Formula & Space group & Case & Method & Remark & Result \\
\hline
K2PdNiH6 & P-3m1 & (11-20) surface, 5.6 Å film & DFT-r2SCAN & - & surface energy per unit area 0.34 J m-2 \\
trigonal Sn$_{2}$ZrS$_{3}$Se$_{3}$ & #156 & $\mathrm{P_{S}}$ center (site 3 of 3), on 1 of 12 sublattice sites & rVV10 & doubtful: the cell isn't fully relaxed & M$_{tot}$ per cell 0.886 Bohr magnetons; maximum site-projected spin moment 0.256 Bohr magnetons \\
orthorhombic InSc$_{2}$Mg & #47 & - & DFT-PBEsol & - & lowest optical phonon frequency at Γ (imaginary shown as negative) 118.8 cm⁻¹ \\
alpha-CrSr$_{2}$O$_{4}$ & - & - & r2SCAN+rVV10 & - & net magnetization 0.29 μ_B/atom \\
monoclinic Al$_{3}$Pt$_{2}$Sr$_{2}$ & #12 & - & PET-MAD-S 1.6 (machine-learned potential) & - & bulk modulus B 70 GPa \\
zinc-blende ZnTe & - & $\mathrm{Re_{Zn}}$ center, on 1 of 16 sublattice sites & OFR2 & doubtful: it includes the strain energy of another functional's geometry & energy of substitution 4.58 eV \\
monoclinic SnNi$_{6}$Sr$_{2}$ & #12 & - & PET-OMat-S (machine-learned potential) & - & isotropic shear modulus μ (Hill approximation) 26.61 GPa; isotropic Young's modulus in the Voigt–Reuss–Hill (VRH) scheme 71.66 GPa; Γ-point frequency of the computational cell's topmost phonon branch 235.3 cm⁻¹; ν$_{H}$ 0.346; polycrystalline longitudinal sound velocity 4.032 km/s; polycrystalline transverse sound velocity 1.955 km/s \\
Ga2NP & P1 & Se substituting for P (site 2 of 2), 1 in 8 & DFT (LDA) & doubtful: it includes the strain energy of another functional's geometry & energy of substitution 0.41 eV \\
As$_{2}$O$_{3}$ & - & 2D form & r2SCAN+D3(BJ) & - & ionization potential 6.33 eV \\
Ga$_{2}$V$_{3}$ & - & film with its surfaces parallel to the (100) planes, thickness t ≈ 10 Å & HISS & - & work function φ 4.40 eV \\
hexagonal Ti$_{4}$PbZnN$_{2}$ & #187 & $\mathrm{In_{Ti}}$ center (site 2 of 2), on 1 of 16 sublattice sites & PET-OMat-S (machine-learned potential) & doubtful: it includes the strain energy of another functional's geometry & energy of substitution 3.98 eV \\
γ-AlTi & - & $\mathrm{Cd_{Al}}$ center, on 1 of 16 sublattice sites & DFT-r2SCAN & - & lattice parameter a 2.818 Å; c 4.078 Å; doped-site bond distance d$_{avg}$, averaged over the 12 nearest neighbours 2.889 Å; change in cell volume per atom 0.865 % \\
YInN2 & Pmmm & - & SevenNet-l3i5 (machine-learned potential) & - & average volume per atom 14.0 Å³/atom \\
SrCaNCl & R3m & (11-20) surface, 3.7 Å film & SCAN+rVV10 & - & ionization potential 2.66 eV \\
Y2ScAu & Imm2 & - & PET-OMAD-S (machine-learned potential) & - & heat of formation -0.42 eV atom⁻¹ \\
Hf2MnIr & Fm-3m & neutral Mn vacancy, 32-atom cell, from the pure elements & DFT-r2SCAN & - & defect formation enthalpy ΔH$_{f}$ 0.32 eV \\